| Formula | Case | Functional | Remark | Arrhenius desorption energy E_des of the gaseous product, T = 250 °C [eV] | log10 k_des (k_des in s⁻¹) for the gaseous product at 250 °C |
|---|---|---|---|---|---|
| amorphous HfO2 surface with an OH density of 6.7 nm⁻² | reaction C8H18O3P* + H2O → OctPO3H2 + OH* at a full inhibitor layer of octylphosphonic acid (bound by OctPO3H2 + OH* → PC8H17O3* + H* + H2O; 5.0 per nm²), 1.19 nm² supercell, gas pressure 10 Pa | transition-state theory on rev-vdW-DF2//r2SCAN+rVV10 | r2SCAN+rVV10 missed its lab check on layers' densities and losses; one patch of a glass that a learned potential made; other bonds change too; with estimated vibrations | 1.23 | 10.5 |